{"compound": "S5Se3SnTiZr2", "system": "2D sheet", "method": "DFT-r2SCAN", "remark": "doubtful: it includes the strain energy of another functional's geometry", "mixing energy relative to isostructural Zr2Sn2S5Se3 and Zr2Ti2S5Se3 sheets [meV/atom]": 9.108}